First-principles data

Task: estimate the r2SCAN+rVV10 result for AgIn5Se4S4 [P-42m].
Answer: band centre from the valence band top (filled shells, Se 4p) -2.48 eV, electrons per atom (filled shells, S 3p) 4.6 and band centre from the valence band top (filled shells, S 3p) -3.42 eV